Simulation summary

* tetradymite (Bi2Te2S): r2SCAN+rVV10 average phonon frequency of the Bi atoms 73 cm^-1, average phonon frequency of the Te atoms 98 cm^-1, average phonon frequency of the S atoms 164 cm^-1
* cadmium rhodium oxide CdRh2O4 [Fd-3m, #227]: r²SCAN static dielectric constant κ 11.1